Simulation summary

Formula  Symmetry  Functional  Remark  Excess enthalpy over a mechanical mixture of C2/m AgInSe2O8 and C2/m AgInS2O8 [meV/atom]
monoclinic InAgSeSO8  Cm  PBEsol+D3  doubtful: it includes the strain energy of another functional's geometry  2.751